DFT results

A Ni dopant on a Rh site in ScRhGa5 (P4/mmm) (sublattice concentration 1/4) was studied in MACE-MPA-0 (machine-learned potential), where its substitution energy E_sub equals 0.82 eV.
Within r2SCAN meta-GGA, a Nb dopant on a vanadium site in wolframite-type InVO4 (P2/c) (sublattice concentration 1/4) (remark: doubtful) is found to have a substitution energy E_sub of -1.61 eV.
An Au dopant on a Cu site in Sc4AgCu (P4/mmm) (sublattice concentration 1/4) was studied in DFT (PBEsol), where its substitution energy E_sub equals -1.17 eV.
Within DFT (PBEsol), a Ti dopant on a Sn site in Cu3Au-type Pd3Sn (sublattice concentration 1/8) is found to have a substitution energy E_sub of -0.57 eV.
A Sn dopant on a Si site in Ti3C2Si (P63/mmc) (sublattice concentration 1/8) was studied in PET-OMat-S (machine-learned potential), where its substitution energy E_sub equals 0.47 eV.
A Sn dopant on a Si site in Be2Si2P3As (C2) (sublattice concentration 1/16) was studied in PET-OMat-S (machine-learned potential), where its substitution energy E_sub equals 0.73 eV.
An Al dopant on a Sn site (next to 3 S and 3 Te) in Pb4Sn2S3Te3 (P3m1) (sublattice concentration 1/6) was studied in HSE06 hybrid DFT (remark: doubtful: it includes the strain energy of another functional's geometry), where its substitution energy E_sub equals -0.12 eV.
Within r2SCAN meta-GGA, a Mn dopant on a Ti site (next to 6 Ge) in Ti3SiGe2 (P63/mmc) (sublattice concentration 1/18) is found to have a substitution energy E_sub of 1.59 eV.
Within SevenNet-0 (machine-learned potential), Li substituting for Co in V3Co (Pm-3n) (1 in 8) is found to have a substitution energy E_sub of 2.48 eV.
Within MACE-MPA-0 (machine-learned potential), Sb substituting for Mn (site 2 of 2) in MnBi2S4 (P-1) (1 in 4) (remark: not the ground state) is found to have a substitution energy E_sub of 1.12 eV.
Within r2SCAN meta-GGA, a Sb dopant on a Te site (site 4 of 4) in Hg3Zn5S4Te4 (Pm) (sublattice concentration 1/8) is found to have a substitution energy E_sub of 1.46 eV.
Within AM05, an Ag dopant on a Ru site in RuB (P-6m2) (sublattice concentration 1/18) (remark: doubtful: it includes the strain energy of another functional's geometry) is found to have a substitution energy E_sub of 3.62 eV.
An Au dopant on a Si site in Cu2HgSiS4 (Pmn21) (sublattice concentration 1/4) was studied in DFT (PBEsol), where its substitution energy E_sub equals 3.13 eV.
Within HSE06 hybrid DFT, a Bi dopant on a Te site (site 2 of 2) in CaIn2Te4 (Cccm) (sublattice concentration 1/16) (remark: doubtful: it includes the strain energy of another functional's geometry) is found to have a substitution energy E_sub of 1.72 eV.
A Hf dopant on a Bi site in GeBi2Te4 (R-3m) (sublattice concentration 1/8) was studied in rev-vdW-DF2 (remark: doubtful: it includes the strain energy of another functional's geometry), where its substitution energy E_sub equals -0.79 eV.
A Pb dopant on an Au site in TiAu4 (C2/m) (sublattice concentration 1/24) was studied in r2SCAN meta-GGA, where its substitution energy E_sub equals 1.96 eV.